When CuHgSI (Pna21) is calculated with r²SCAN with spin–orbit coupling, the spin-splitting energy ΔE (VB) is 0.00 meV, the k-linear spin-splitting coefficient of the valence band is 0.07 eV Å and the magnitude of the conduction-band spin splitting is 0.00 meV.

We ran r²SCAN+rVV10 on C15H30O4 (#1) and found that its avg. Bader vol. (C) is 7.7 Å³, its avg. Bader vol. (H) is 5.9 Å³ and its avg. Bader vol. (O) is 15.5 Å³.